Computed values

neptunium [P4/nmm] by MS-B86bl → electronic DOS in a window of about ±0.2 eV centered on the Fermi energy 2.135 states/eV per atom
FeCuO3 [R-3] by r²SCAN (remark: not the ground state) → cell parameter a 4.844 Å, c-axis length 13.71 Å, calculated density 5.986 g/cm3, avg. NN distance rNN 1.867 Å, minimum distance between any two atoms 1.841 Å